Calculated properties

With PBE+D3(BJ), we obtain for GaB3N2As2 in Cm (on the lattice of GaB3N2P2) a calculated E_gap of 0.00 eV.

Calculations on GeAs2S2Te2 in Cm (at 4 GPa) with r²SCAN yield a calculated E_gap of 0.00 eV.